According to DFT (r2SCAN), Sr8MgGa2 (C2/m, No. 12) has a nearest-neighbour Sr–Ga distance of 3.32 Å and a nearest-neighbour Sr–Mg distance of 3.71 Å.